First-principles data

Task: estimate the r2SCAN with independent particles and G0W0's gap result for tetragonal MgTi₂Rh₂Sn₂ [I-42d, #122] (gap: G0W0, wavelength: 589, thickness: 30).
Answer: spread of the onset of absorption between polarisations 0.07 eV, absorption coefficient at 589 nm 84.71 per μm, limiting solar efficiency of a film 30 nm thick 17.3 % and electronic permittivity by independent particles 20.98

Q: What does r2SCAN+D4 with independent particles and HSE06's gap give for Al2Ti3S6Cl6 [P-31m]?
A: The spread of the onset of absorption between polarisations is 0.87 eV.

Task: estimate the r2SCAN+D4 with independent particles and HSE06's gap result for monoclinic SbSCl [P2₁/m, #11].
Answer: spread of the onset of absorption between polarisations 0.44 eV

Q: What does an independent-particle absorption spectrum (r2SCAN, shifted to G0W0's gap) give for triclinic In₃PO₄ [P1, #1]?
A: The spread of the onset of absorption between polarisations is 0.10 eV, the limiting solar efficiency of a film 500 nm thick is 19.0 %, the absorption coefficient at 315 nm is 42.04 per μm, the birefringence at 315 nm is 1.692, the refractive index at 315 nm is 1.79 and the calculated height of the onset of absorption above the band gap is 0.47 eV.

Q: What does r2SCAN+rVV10 with independent particles and G0W0's gap give for LiAlSn2As4 [I-4] (gap: G0W0, wavelength: 589, thickness: 100)?
A: The spread of the onset of absorption between polarisations is 0.05 eV, the absorption coefficient at 589 nm is 5.64 per μm, the limiting solar efficiency of a film 100 nm thick is 19.7 % and the electronic permittivity by independent particles is 9.95.

Task: estimate the r2SCAN with independent particles and HSE06's gap result for brannerite-type CdV₂O₆ (gap: HSE06, wavelength: 589, thickness: 500).
Answer: spread of the onset of absorption between polarisations 0.28 eV, absorption coefficient at 589 nm 0.00 per μm, electronic permittivity by independent particles 5.33 and Abbe number 15.9

Task: estimate the r2SCAN with independent particles and HSE06's gap result for cubic Li₃Cu₃Nb₂S₈ [I2₁3, #199].
Answer: spread of the onset of absorption between polarisations 0.00 eV and absorption coefficient at 589 nm 0.00 per μm

Task: estimate the r2SCAN with independent particles and HSE06's gap result for Ca2PdTiO6 [P21/m] (gap: HSE06, wavelength: 589, thickness: 500).
Answer: spread of the onset of absorption between polarisations 0.09 eV, absorption coefficient at 589 nm 0.40 per μm, limiting solar efficiency of a film 500 nm thick 16.7 % and electronic permittivity by independent particles 7.09

Q: What does r2SCAN+D4 with independent particles and HSE06's gap give for monoclinic Si₄OCl₄ [P2/m, #10]?
A: The spread of the onset of absorption between polarisations is 2.52 eV.

Q: What does r2SCAN with independent particles and G0W0's gap give for wurtzite ZnO [P6₃mc, #186] (gap: G0W0, wavelength: 589, thickness: 500)?
A: The spread of the onset of absorption between polarisations is 0.09 eV, the absorption coefficient at 589 nm is 0.00 per μm, the limiting solar efficiency of a film 500 nm thick is 5.9 %, the electronic permittivity by independent particles is 3.66 and the Abbe number is 12.0.
Experimentally, ZnO (P63mc) has an electronic permittivity of 3.7 (wurtzite, 298 K).

Task: estimate the r2SCAN with independent particles and HSE06's gap result for orthorhombic BaNb₂O₄ [Pbcm, #57] (gap: HSE06, wavelength: 589, thickness: 500).
Answer: spread of the onset of absorption between polarisations 0.27 eV, absorption coefficient at 589 nm 13.75 per μm, limiting solar efficiency of a film 500 nm thick 27.2 % and electronic permittivity by independent particles 7.77

Q: What does r2SCAN+rVV10 with independent particles and HSE06's gap give for BaSi2Se5 [Fd-3m]?
A: The spread of the onset of absorption between polarisations is 0.00 eV and the absorption coefficient at 589 nm is 0.00 per μm.

Q: What does r2SCAN with independent particles and HSE06's gap give for Ba2SrNbO5(OH) [P1] (gap: HSE06, wavelength: 1064, thickness: 500)?
A: The spread of the onset of absorption between polarisations is 0.21 eV, the absorption coefficient at 1064 nm is 0.00 per μm, the electronic permittivity by independent particles is 3.75 and the Abbe number is 35.5.

Task: estimate the r2SCAN+rVV10 with independent particles and HSE06's gap result for monoclinic SrAsBr [P2₁/m, #11] (gap: HSE06, wavelength: 589, thickness: 500).
Answer: spread of the onset of absorption between polarisations 1.12 eV, absorption coefficient at 589 nm 0.59 per μm, limiting solar efficiency of a film 500 nm thick 7.7 % and electronic permittivity by independent particles 6.92

Task: estimate the r2SCAN with independent particles and HSE06's gap result for hexagonal LiBa₂Mg₂N₃ [P6₃/mmc, #194] (gap: HSE06, wavelength: 589, thickness: 50).
Answer: spread of the onset of absorption between polarisations 0.02 eV, absorption coefficient at 589 nm 4.85 per μm, limiting solar efficiency of a film 50 nm thick 12.9 % and electronic permittivity by independent particles 6.17

Q: What does r2SCAN with independent particles and G0W0's gap give for monoclinic InZrCl₄F [C2/m, #12] (gap: G0W0, wavelength: 230, thickness: 500)?
A: The spread of the onset of absorption between polarisations is 0.31 eV, the absorption coefficient at 230 nm is 37.36 per μm, the electronic permittivity by independent particles is 3.36 and the Abbe number is 30.6.

Task: estimate the r2SCAN+D4 with independent particles and HSE06's gap result for 2H-MoTe₂ [P6₃/mmc, #194].
Answer: spread of the onset of absorption between polarisations 0.46 eV

Q: What does r2SCAN with independent particles and HSE06's gap give for RbCuO [Cmcm]?
A: The spread of the onset of absorption between polarisations is 1.84 eV.

Task: estimate the r2SCAN+rVV10 with independent particles and G0W0's gap result for rhombohedral MgTeCl₆ [R3, #146] (gap: G0W0, wavelength: 226, thickness: 500).
Answer: spread of the onset of absorption between polarisations 0.00 eV, absorption coefficient at 226 nm 133.01 per μm, limiting solar efficiency of a film 500 nm thick 0.0 %, electronic permittivity by independent particles 3.94 and Abbe number 21.2

Q: What does r2SCAN+rVV10 with independent particles and HSE06's gap give for monoclinic B₂O₃ [C2, #5] (gap: HSE06, wavelength: 200, thickness: 500)?
A: The spread of the onset of absorption between polarisations is 0.22 eV, the absorption coefficient at 200 nm is 0.00 per μm, the electronic permittivity by independent particles is 2.24 and the Abbe number is 76.9.

Task: estimate the r2SCAN+rVV10 with independent particles and G0W0's gap result for tetragonal LiBaP [P4/nmm, #129] (gap: G0W0, wavelength: 589, thickness: 100).
Answer: spread of the onset of absorption between polarisations 0.44 eV, absorption coefficient at 589 nm 5.72 per μm, limiting solar efficiency of a film 100 nm thick 20.9 % and electronic permittivity by independent particles 8.22

Task: estimate the r2SCAN+D4 with independent particles and HSE06's gap result for WO2Cl2 [Fmm2].
Answer: spread of the onset of absorption between polarisations 0.23 eV

Task: estimate the r2SCAN+rVV10 with independent particles and HSE06's gap result for monoclinic Y₂O₂(O₂) [C2/m, #12] (gap: HSE06, wavelength: 589, thickness: 500).
Answer: spread of the onset of absorption between polarisations 0.07 eV, absorption coefficient at 589 nm 0.00 per μm, electronic permittivity by independent particles 3.67 and Abbe number 48.1

Task: estimate the r2SCAN with independent particles and HSE06's gap result for orthorhombic Ba₃NbSb₂NTe [Pnma, #62] (gap: HSE06, wavelength: 589, thickness: 100).
Answer: spread of the onset of absorption between polarisations 0.16 eV, absorption coefficient at 589 nm 29.86 per μm, limiting solar efficiency of a film 100 nm thick 23.7 % and electronic permittivity by independent particles 7.97